DFT results

DD-r2SCAN gives S on O's site next to a vacancy of Ga in β-Ga2O3 (space group C2/m) (on the Ga site with 4 O neighbours at a mean 1.84 Å and the O site with 3 Ga neighbours at a mean 1.87 Å, net spin 0 μB at charge +3 and 1 μB at charge +2) (remark: it has rearranged away from the named sites; the same atoms are lower as another defect; one charge is never the lowest (negative U)) a ΔQ in the one-dimensional configuration coordinate diagram (+3/+2) of 5.80 amu^½ Å and a largest atom displacement on changing charge state, +3/+2 of 0.61 angstrom. DD-r2SCAN gives a vacancy on the O sublattice complexed with N at the O position in monoclinic HfO2 (on O bonded to 4 Hf at 2.20 Å on average and O bonded to 3 Hf at 2.08 Å on average, magnetization 1 μB per cell at charge +2 and 0 μB per cell at charge +1, not the lowest-energy form at charge +2) (remark: one charge is never the lowest (negative U)) a ΔQ in the one-dimensional configuration coordinate diagram (+2/+1) of 3.70 amu^½ Å and a largest atom displacement on changing charge state, +2/+1 of 0.15 angstrom. DFT (r2SCAN) predicts that In at the Al position in α-Al2O3 (space group R-3c, #167) (M_tot = 0 μ_B at q = 0, M_tot = 1 μ_B at q = -1) (remark: one charge is never the lowest (negative U)) has a ΔQ in the one-dimensional configuration coordinate diagram (0/-1) of 2.62 amu^½ Å and a largest atom displacement on changing charge state, 0/-1 of 0.20 angstrom. hybrid DFT (HSE06) gives an interstitial H atom complexed with a lattice vacancy in C (space group Fd-3m, #227) (M_tot = 0 μ_B at q = +1, M_tot = 1 μ_B at q = 0) (remark: may be a broken-symmetry spin state) a ΔQ in the one-dimensional configuration coordinate diagram (+1/0) of 0.36 amu^½ Å and a largest atom displacement on changing charge state, +1/0 of 0.05 angstrom. hybrid DFT (HSE06) predicts that C at the N position in h-BN (space group P63/mmc, #194) (M_tot = 1 μ_B at q = 0, M_tot = 0 μ_B at q = -1) has a ΔQ in the one-dimensional configuration coordinate diagram (0/-1) of 0.46 amu^½ Å and a largest atom displacement on changing charge state, 0/-1 of 0.06 angstrom. DD-r2SCAN gives Li at the Ga position complexed with B at the Ga position in alpha-GaN (M_tot = 1 μ_B at q = -1, M_tot = 0 μ_B at q = -2) a ΔQ in the one-dimensional configuration coordinate diagram (-1/-2) of 1.72 amu^½ Å and a largest atom displacement on changing charge state, -1/-2 of 0.25 angstrom. hybrid DFT (HSE06) gives O_i near the m-HfO2(001)/a-SiO2 interface (site in a-SiO2 at 5.5 Å from interface no. 1, bound to 1 O in the +2 state and to 2 Si in the -2 state) (remark: one site in one model; includes a wider rearrangement of the stack; the defect moves or rebonds away from this site; not converged with the cell's size; its depth differs with its charge; this method missed its lab check; includes rebonding) a ΔQ = (Σ m_i ΔR_i²)^½ between charge states +2 and -2 of 23.5 amu^½ Å. DFT (r2SCAN) predicts that Sc at the Si position in 3C-SiC (M_tot = 1 μ_B at q = 0, M_tot = 0 μ_B at q = -1) has a ΔQ in the one-dimensional configuration coordinate diagram (0/-1) of 1.09 amu^½ Å and a largest atom displacement on changing charge state, 0/-1 of 0.15 angstrom. DD-r2SCAN predicts that Hg at the Ti position in tetragonal SrTiO3 (total spin moment of 0 μB in the 0 charge state and 1 μB in the -1 charge state, with a metastable structure in the 0 charge state) (remark: one charge is never the lowest (negative U); depends on the cell's size; may include a distortion of the host itself) has a ΔQ in the one-dimensional configuration coordinate diagram (0/-1) of 2.44 amu^½ Å and a largest atom displacement on changing charge state, 0/-1 of 0.20 angstrom. DFT (r2SCAN) predicts that Zr at the Mg position in periclase (MgO) (M_tot = 0 μ_B at q = +2, M_tot = 1 μ_B at q = +1) has a ΔQ in the one-dimensional configuration coordinate diagram (+2/+1) of 1.09 amu^½ Å and a largest atom displacement on changing charge state, +2/+1 of 0.10 angstrom. hybrid DFT (HSE06) predicts that P on S's site in zinc-blende ZnS (space group F-43m) (net spin 1 μB at charge 0 and 0 μB at charge -1) has a ΔQ in the one-dimensional configuration coordinate diagram (0/-1) of 2.49 amu^½ Å and a largest atom displacement on changing charge state, 0/-1 of 0.17 angstrom. hybrid DFT (HSE06) gives a vacancy on the Al sublattice complexed with S at the N position in wurtzite AlN (M_tot = 3 μ_B at q = +1, M_tot = 2 μ_B at q = 0) (remark: the spin is unsure) a ΔQ in the one-dimensional configuration coordinate diagram (+1/0) of 1.16 amu^½ Å and a largest atom displacement on changing charge state, +1/0 of 0.10 angstrom.